Within DFT-HSE06, the (110) surface of TaNbCo (Fmmm) (6.4 Å film) is found to have a vacuum work function of 4.19 eV.
Within DFT (LDA), Sn4Cd2Te3S3 (Amm2) (remark: doubtful: the cell and its end members may not have kept one structure) is found to have an excess enthalpy over a mechanical mixture of I4/mmm Sn2CdS3 and I4/mmm Sn2CdTe3 of 69.18 meV/atom.
Substitutional Fe on the Si site (FeSi) (site 1 of 3) in SiO2 (C2/m) (substituted fraction x = 1/12) was studied in DFT-HSE06, where its lattice parameter a equals 10.34 Å, its cell parameter along the b axis equals 15.16 Å, its unit cell dimension c equals 9.056 Å, its mean dopant-site bond length (CN = 4) equals 1.760 Å and its volume change per atom equals 0.218 %.
A freestanding sheet of In2Ga6Se7S was studied in HISS+SOC, where its conduction band minimum below the vacuum level equals 3.60 eV.
Within DFT-PBEsol, a neutral Ga-on-Ge antisite defect (GaGe) in La3Ga3Ge (Imm2) (35-atom simulation cell) is found to have a density of states within about 0.4 eV of the Fermi energy of 0.771 states/eV per atom.
Within DFT-r2SCAN, a substitutional Pb impurity (PbCr) (14-fold site) in delta-Cr (substituted fraction x = 1/32) is found to have a ΔE_sub of 3.47 eV.
Within HISS, a neutral Mo vacancy (site 4 of 4) in TiNbMo6 (Amm2) (32-atom cell) is found to have a density of states within about 0.4 eV of the Fermi energy of 0.587 states/eV per atom.
Within DFT-r2SCAN, a (100)-oriented Nb2WMo8 surface (C2/m) (7.8 Å thick layer) is found to have an E_surf of 3.21 J m⁻².